First-principles data

formula & functional & shortest bond from adsorbate C to surface Pt [Å] & longest C-C bond length within the adsorbate [Å] \\
\hline
Pt(111) with adsorbed cyclo-CH$_{2}$CH$_{2}$CH$_{2}$CH$_{2}$CHCH & rev-vdW-DF2 & 2.12 & 1.55 \\